Calculated properties

We ran DFT (PBE) on the (11-20) surface of Ca3SSe2 [P-6m2] (6.1 Å film) and found that its mean distance to the nearest neighbour is 2.769 Å, its distance between the film's outermost nuclei is 4.135 Å and its shortest distance between two atoms is 2.678 Å.